Calculated properties

LDA gives Ag₃Bi (No. 221) (remark: doubtful) a DOS within ~0.4 eV of E_F of 0.319 states/eV per atom.
PBE gives a B_C center (site 5 of 5) in Ta₂Si₃C₅ (No. 156) (5% B) a DOS within ~0.4 eV of E_F of 0.203 states/eV per atom.
r2SCAN+rVV10 gives a S_C center in rock-salt vanadium(IV) carbide (No. 225) (1 in 16) a DOS within ~0.4 eV of E_F of 0.480 states/eV per atom.
LDA gives a neutral V_C center (site 3 of 4) in MoSi₃C₄ (No. 156) (32-atom cell) a DOS within ~0.4 eV of E_F of 0.350 states/eV per atom.
LDA predicts that Al₃B₃N₃Sb₂P (No. 189) (remark: doubtful) has a DOS within ~0.4 eV of E_F of 0.069 states/eV per atom.
PBE gives Pb substituting for Al (site 5 of 8) in Al8N5P3 (P3m1) (12.5% Pb) (remark: doubtful) a DOS within ~0.4 eV of E_F of 0.178 states/eV per atom.
rev-vdW-DF2 predicts that I substituting for Se (site 2 of 3) in Pt2Se3Te (P3m1) (8.33% I) has a DOS within ~0.4 eV of E_F of 0.401 states/eV per atom.
PBE gives BaPtZnGa (R3m) (remark: doubtful) a DOS within ~0.4 eV of E_F of 0.496 states/eV per atom.
RPBE gives Hf₂ZrTi₂N₅ (No. 12) a DOS within ~0.4 eV of E_F of 0.387 states/eV per atom.
PBEsol predicts that TaPbS₂ (No. 194) (remark: doubtful) has a DOS within ~0.4 eV of E_F of 0.327 states/eV per atom.
revPBE gives Ta2NbTe6 (C2/m) a DOS within ~0.4 eV of E_F of 0.387 states/eV per atom.
r2SCAN predicts that ScAgGe (No. 157) has a DOS within ~0.4 eV of E_F of 0.206 states/eV per atom.